harmonic transition-state theory on optB88-vdW//rev-vdW-DF2 gives the reaction SiBr3CH3* → SiBr3* + CH3* on Mo/Si-terminated tetragonal MoSi2(110) (remark: the same calculation in rev-vdW-DF2 missed its lab check on barriers) a log10 of the forward rate constant in s⁻¹ (200 °C) of -4.4, a log10 of the forward rate constant in s⁻¹ (300 °C) of -1.3, a log10 of the forward rate constant in s⁻¹ (400 °C) of 0.9, a log10 of the backward rate constant in s⁻¹ (300 °C, per site at unit coverages) of 3.2 and a log10 of the reaction probability per collision from the gas (300 °C) of 0.0. PBEsol ΔSCF on r2SCAN+rVV10 geometries predicts that a C atom (bonded to 2 H, C and Al; one of 2 alike) of intact adsorbed AlEt3 on bare β-Si3N4(0001) (coverage 0.67 per nm²) (remark: its lab check passed, but had no case like this; the surface is metastable, as it has a lower form; at best metastable, as a reacted form is lower) has a core-level C 1s binding energy (from the vacuum level of the adsorbate-free surface, calibrated to one measured line) of 289.60 eV. DFT-r2SCAN gives a selenium vacancy next to substitutional oxygen on the selenium site (V_Se–O_Se) in 2H-WSe₂ (2H polytype, at the measured lattice, charge 0, C3v symmetry, local vibrational mode: the highest of 2) an isotope shift of the harmonic wavenumber (¹⁸O in place of ¹⁶O at the defect's O) of -30.2 cm-1. r2SCAN on HSE06 geometries predicts that substitutional phosphorus on the silicon site next to a carbon-on-silicon antisite defect (P_Si–C_Si) in 4H-SiC (4H polytype, charge 0, spin 1/2, on the quasi-cubic site of Si and the quasi-cubic site of Si, about C1 symmetry, nucleus: Si with 4 C at 1.88 to 1.89 Å, 2.67 Å from the atom with the most spin) (remark: this charge is never the stable one; the isotropic part lacks core polarization) has an isotropic ²⁹Si hyperfine coupling a of -68.9 MHz and an axial ²⁹Si hyperfine coupling b (A∥ = a + 2b) of -3.47 MHz. r2SCAN+rVV10 on rescaled rev-vdW-DF2 geometries gives Ag in place of one Si atom 2.6 Å below the Si/Ti-terminated Ti5Si3(0001) surface (remark: the same calculation in rev-vdW-DF2 missed its lab check on pure metals; the slab may have a lower magnetic state) a substitution energy (Ag taken from solid Ag, Si returned to solid Si) of 2.76 eV and a segregation energy (from the like site 5.1 Å deep, negative if this site is favored) of -0.21 eV. DD-r2SCAN predicts that an oxygen vacancy next to substitutional carbon on the oxygen site (V_O–C_O) in β-Ga₂O₃ in C2/m, no. 12 (at O sites with 4 Ga neighbors (average 2.01 Å) and 3 Ga neighbors (average 1.87 Å), spin moment 0 μB in the +2 charge state and 1 μB in the +1 charge state, with the +1 charge state in a metastable structure) (remark: one charge is never the lowest (negative U); the host also self-traps holes; such values missed their lab check) has a vertical emission energy if radiative (hole capture at charge +1) of 1.80 eV. HSE06 on r2SCAN geometries predicts that α-Ga₂O₃:Cl (R-3c) with Cl_O on 4.17% of O sites, 2.6×10²¹ cm⁻³ (regularly spaced neutral dopants, constrained to the pristine r2SCAN cell, no SO coupling) (remark: not checked against measurements) has a number of free electrons per dopant of 1 and a calculated band gap of the undoped host of 4.616 eV. r2SCAN+rVV10//rev-vdW-DF2 predicts that the reaction MoCp(CO)2(NO)* → MoCp(CO)2* + NO* on Mo(110) precovered with 9.1 CO per nm² (1.75 nm² cell) (remark: the same calculation in rev-vdW-DF2 missed its lab check on clean surfaces' barriers; the barrier may be too high, as the path starts above the reactants' lowest state; the saddle has no imaginary mode on a rigid slab; a lower path, on which other bonds change too, may exist) has an energy of the transition state less that on the clean surface, both relative to the gas of 2.44 eV. HSE06 on r2SCAN+rVV10 geometries gives a free-standing (101) slab of polar orthorhombic (Pca21) HfO₂ with 8 cation layers (c-axis polarization, per 36 Å² cell: 1 extra NH₂⁻ on the positive side, 1 extra H⁺ on the negative side) (remark: not checked against measurements; the bare film is only metastable; sensitive to the arrangement of H) a change in ionisation energy from the bare film (from the bulk band edge, mean of both faces) of -0.48 eV. DFT-r2SCAN predicts that an O atom (bonded to 2 Ga and 2 Zn; 2.71 Å from the defect) at interstitial H (charge -1; as H on metal; nearest metals Ga at 1.6 Å, Zn at 2.5 Å, Zn at 3.0 Å, Zn at 3.1 Å and Zn at 3.2 Å) in amorphous GaZnO_x (Ga/Zn = 2/1) (remark: such values missed their lab check; a learned potential made the glass; usually not the lowest form at this charge) has a quadrupole coupling C_Q of ¹⁷O of 2.65 MHz and a field-gradient asymmetry η of 0.31. r2SCAN+rVV10 + transition-state theory with a kT/h prefactor predicts that a regular Si-O bond near the interface of SiO₂ on Ge(001) (1.8 Å into the amorphous SiO2 from interface 1, total charge 0, reaction: Si-O + H2 → Si-H + H-O) (remark: one path at one site in one model; may include a change elsewhere in the stack; not checked against measurements) has a log10 of the zero-point-corrected forward rate per second (at 125 °C) of -18.7, a log10 of the zero-point-corrected forward rate per second (at 400 °C) of -5.5, a log10 of the zero-point-corrected reverse rate per second (at 125 °C) of -0.5 and a log10 of the zero-point-corrected reverse rate per second (at 400 °C) of 5.2. DFT-r2SCAN predicts that a Zn atom (bonded to 4 O; 3.86 Å from the defect) at an O vacancy holding two H (charge +2; as one H on metal and a hydroxyl; the missing O was bonded to 4 Zn; nearest metals Zn at 1.9 Å, Zn at 1.9 Å, Zn at 2.3 Å, Zn at 2.9 Å and Zn at 3.1 Å) in amorphous GaZnO_x (Ga/Zn = 1/5) (remark: such values missed their lab check; a learned potential made the glass) has a quadrupole coupling C_Q of ⁶⁷Zn of 20.5 MHz and a field-gradient asymmetry η of 0.73.